DFT results

Calculations on TiPdSi2 (Pmc21) (-0.5% biaxial strain in the (100) plane) with DFT (r2SCAN) yield a mean density of states in a window of roughly ±0.2 eV centred on E_F of 0.380 states/eV per atom.